DFT results

| formula | space group | theory | result |
|---|---|---|---|
| ordered BeSe$_{0.5}$S$_{0.5}$ | P-4m2 | DFT-HSE06 | highest principal lattice thermal conductivity at 300 K from the Peierls–Boltzmann equation with the HSE06 hybrid functional 92.94 W/m-K |
| promethium bismuth iodide (Pm$_{2}$BiI$_{2}$) | R-3m | rev-vdW-DF2 | ΔH$_{f}$ -1.22 eV/atom |